First-principles data

With PET-OMAD-S (machine-learned potential), we obtain for Ta₂W₄Ga₇B (space group C2, no. 5) a highest zone-center phonon frequency of the computed cell of 308.1 cm^-1.

Calculations on Ag2Ga3Sn3 (space group C222) with SevenNet-l3i5 (machine-learned potential) yield a highest zone-center phonon frequency of the computed cell of 122.5 cm^-1.

With MACE-MPA-0 (machine-learned potential), we obtain for Sn5SiN8 (space group Pm) a highest zone-center phonon frequency of the computed cell of 796.8 cm^-1 and a formation energy referenced to the P63/m phases of Si₃N₄ and Sn₃N₄ of 52.98 meV/atom.

With PET-OMat-S (machine-learned potential), we obtain for La₆Ru₆Zn₂Cd (space group Immm, no. 71) a highest zone-center phonon frequency of the computed cell of 181.7 cm^-1 and a formation energy referenced to the Immm phases of La₂Ru₂Zn and La₂Ru₂Cd of 5.422 meV/atom.